At the rev-vdW-DF2 level, ordered Sn0.5Si1.5C3 in R3m (on the lattice of GeSi3C6) shows a nearest-neighbor distance averaged over all atoms of 1.748 Å and an average Sn-site bond length (4 nearest neighbors) of 2.354 Å.

At the r2SCAN meta-GGA level, HfGe4SiN8 in R3m (+1.6% biaxial strain in the (10-10) plane) shows a strain energy of 7.119 meV per atom and a mean in-plane stress σ∥ (positive = tensile) of 7.170 GPa.

At the PET-OMAD-S (machine-learned potential) level, hexagonal-diamond germanium in P63/mmc (+1.5% shear strain between [1-100] and [0001]) shows a strain energy of 0.595 meV per atom and a τ_shear of 0.548 GPa.

According to LAK, GeMoCSn in Pmm2 has a DOS near EF (about ±0.2 eV) of 0.428 states/eV per atom and an average Fermi velocity of 5.223 10⁵ m/s.